Within PET-OMat-S (machine-learned potential), orthorhombic intermetallic Fe3Pd2Ni (Imma, #74) (+0.8% isotropic strain within the (001) plane) is found to have an E(ε) − E(0) of 1.023 meV per atom and a half-trace of the in-plane stress tensor (compression negative) of 1.543 GPa.
cubic MgCdGe (magnesium cadmium germanide) (F-43m, #216) (uniaxially strained by +2.25% along [111], zero transverse strain) was studied in PBEsol, where its E(ε) − E(0) equals 2.210 meV per atom and its uniaxial stress (tension positive) equals 1.456 GPa.
Within PET-OMat-S (machine-learned potential), cubic intermetallic Ru2NiAl (Fm-3m, #225) (+1% biaxial strain parallel to (001), zero out-of-plane strain) is found to have an E(ε) − E(0) of 3.439 meV per atom and a half-trace of the in-plane stress tensor (compression negative) of 4.134 GPa.
orthorhombic intermetallic UCo2Ni2Sn (Imm2, #44) (+1.2% isotropic strain within the (100) plane) was studied in PET-OMat-S (machine-learned potential), where its E(ε) − E(0) equals 2.806 meV per atom and its half-trace of the in-plane stress tensor (compression negative) equals 2.638 GPa.
monoclinic XeC2O4F2 (C2/m, #12) (-3% isotropic strain within the (100) plane) was studied in rVV10, where its E(ε) − E(0) equals 1.431 meV per atom and its half-trace of the in-plane stress tensor (compression negative) equals -0.446 GPa.
cubic intermetallic Hf2CrMn (Fm-3m, #225) (-3% uniaxial strain parallel to [111]) was studied in MACE-MPA-0 (machine-learned potential), where its E(ε) − E(0) equals 6.411 meV per atom and its uniaxial stress (tension positive) equals -4.287 GPa.
rhombohedral intermetallic Nb2Ru3Sn2 (R3m, #160) (sheared by +2.25% between the [1-100] and [11-20] axes) was studied in r2SCAN, where its E(ε) − E(0) equals 2.501 meV per atom and its stress in shear equals 2.075 GPa.
Within PBEsol, monoclinic MgSn5Se6 (magnesium tin selenide) (C2/m, #12) (sheared by +1.8% between the [100] and [010] axes) is found to have an E(ε) − E(0) of 0.788 meV per atom and a stress in shear of 0.549 GPa.
Within r2SCAN, delafossite CuInO2 (R-3m) (+4.5% shear strain between [1-100] and [11-20]) is found to have an E(ε) − E(0) of 4.709 meV per atom and a stress in shear of 2.450 GPa.
thiospinel NiCo2S4 (-3% isotropic strain within the (001) plane) was studied in PET-MAD-S 1.6 (machine-learned potential), where its E(ε) − E(0) equals 19.58 meV per atom and its half-trace of the in-plane stress tensor (compression negative) equals -7.623 GPa.
monoclinic MgV2O2F8 (C2/m, #12) (-1% isotropic strain within the (001) plane) was studied in r2SCAN+D3(BJ), where its E(ε) − E(0) equals 1.076 meV per atom and its half-trace of the in-plane stress tensor (compression negative) equals -0.879 GPa.
Within PET-OMat-S (machine-learned potential), orthorhombic Sn2Ge3Se2Te3 (Imm2, #44) (-1.5% uniaxial strain parallel to [001]) is found to have an E(ε) − E(0) of 0.495 meV per atom and a uniaxial stress (tension positive) of -0.387 GPa.
Within MACE-MPA-0 (machine-learned potential), tetragonal V5RuGe2 (vanadium ruthenium germanide) (P-4m2, #115) (-1.6% uniaxial strain parallel to [100]) is found to have an E(ε) − E(0) of 2.577 meV per atom and a uniaxial stress (tension positive) of -3.913 GPa.
orthorhombic WTiIr2O8 (tungsten titanium iridium oxide) (Cmm2, #35) (+0.5% isotropic strain within the (100) plane) was studied in r2SCAN, where its E(ε) − E(0) equals 0.834 meV per atom and its half-trace of the in-plane stress tensor (compression negative) equals 2.783 GPa.
monoclinic SrCaMg4O6 (strontium calcium magnesium oxide) (C2/m, #12) (+0.5% isotropic strain within the (001) plane) was studied in rigid-ion Morse (force field), where its E(ε) − E(0) equals 0.431 meV per atom and its half-trace of the in-plane stress tensor (compression negative) equals 1.148 GPa.
SnPt2S4Se2 (P3m1) (+1.5% biaxial strain in the (0001) plane, other dimensions held) was studied in rev-vdW-DF2, where its E(ε) − E(0) equals 5.722 meV per atom and its half-trace of the in-plane stress tensor (compression negative) equals 2.969 GPa.